At the RPBE//rev-vdW-DF2 level, the dissociation of adsorbed CH₃CH₂OH into adsorbed CH₃CHOH and H on F-precovered Ir(111) (11.6 F atoms per nm²) (slab cell with a surface area of 1.03 nm²) shows a forward activation barrier from the adsorbed reactant of 0.72 eV, an activation barrier for the back reaction starting from separately adsorbed products of 0.51 eV and a transition-state energy relative to that on the clean surface, both referenced to the gas phase of -0.83 eV.